According to DFT (r2SCAN), Sr3Co2O4Cl2(101) (I4/mmm) (11.4 Å thick film) has a spin polarisation near the Fermi level of -74.14 % and a largest spin moment on one atom of 2.440 μB.

At the DFT-PBEsol level, neutral Sc on the In site (ScIn) in ScCo2In (P4/mmm) (32-atom supercell) shows a density of states within about 0.4 eV of the Fermi level of 0.570 states/eV per atom.

According to optB86b-vdW, Te substituting for Se (TeSe) (site 1 of 6) in a sheet of WMo4S4Se6 (1-in-12 replacement) (remark: doubtful) has an electron affinity of 4.15 eV.

At the N12 level, a neutral As vacancy (5-fold site) in Sr2Cu4GeAs3 (P-4m2) (30-atom cell) shows a density of states within about 0.4 eV of the Fermi level of 0.352 states/eV per atom.

At the r²SCAN+SOC level, AuZn4Ga(110) (P4/mmm) (9.7 Å thick film) shows a work function of 4.34 eV.

At the hybrid DFT (HSE06) level, BaAsP2 (P-1) shows an energy of formation of -0.76 eV per atom.

At the DFT-PBEsol level, ScInSi2O7 (Imma) shows a bulk modulus of 252 GPa.

At the DFT-PBEsol level, Ba2ZnAl (R3m) shows a volume of 38.3 Å³ per atom.